DFT results

Co₆Hf₂B (No. 123), vanadium-on-Hf substitution, 1-in-8 replacement; r²SCAN (remark: doubtful); a: 3.792 Å; length of lattice vector c: 7.277 Å; average distance from the dopant site to its 12 nearest neighbors: 2.572 Å; relative variation of the volume per atom: -1.364 %
Cr₃V₅, slab cut parallel to the (110) plane, ~8 Å thick, outermost Cr replaced by Fe; HSE; E_vac − EF: 4.5 eV
Pt₂FeZr₅(100) (No. 55), 10.7 Å thick layer; HISS; electronic DOS in a window of about ±0.2 eV centered on the Fermi energy: 0.500 states/eV per atom
Rb5AgO2Te (P4/mmm), Pb substituting for Ag, 1 in 4; r²SCAN; a: 5.699 Å; length of lattice vector c: 9.579 Å; average distance from the dopant site to its 2 nearest neighbors: 2.141 Å; relative variation of the volume per atom: 1.263 %
InZnSiN₃ (No. 9); HSE; volume per atom: 12 Å³ per atom
Ga₂Mo₃VC₂ (No. 156), neutral Ga-on-vanadium antisite (Ga_{V}), relative to the pure elements, supercell of 32 atoms; r²SCAN; energy of formation: 2.8 eV
RhPt2Al3 (P4/mmm); HSE; calculated E_gap: 0.0 eV
Ca3Nb3Ir6Al2Zn (F222); MACE-MPA-0 (machine-learned potential); Hill-averaged shear modulus GH: 32.86 GPa; VRH-averaged elastic modulus E: 89.26 GPa; highest phonon frequency at q = 0 for the cell used in the calculation: 269.0 1/cm; mixing energy relative to CaNbIr₂Al and CaNbIr₂Zn in the I4̄m2 structure: -2.836 meV per atom; Poisson's ratio νH in the Hill approximation: 0.358; vL (polycrystal): 3.955 km s⁻¹
ordered CdSe₀.₅Te₀.₅(110) (No. 31), 8.0 Å thick layer; r²SCAN; surface energy per unit area: 0.5 J m-2
LaYIrGa (Amm2); PET-OMat-S (machine-learned potential); volume per atom: 24 Å³ per atom
Pb₇S₅Se₂ (No. 166), neutral Pb vacancy (V_{Pb}) (site 3 of 4), periodic cell with 42 atoms; mTASK; calculated maximum gap around the Fermi energy: 1.751 eV; calculated energy gap between occupied and unoccupied states: 0.000 eV
ordered GaSb₀.₂₅As₀.₇₅ (No. 38); HSE; calculated E_gap: 0.8 eV [measured: GaSb0.25As0.75 (alloy, F-43m): band gap 1.08 eV (film, 300 K, photoemission)]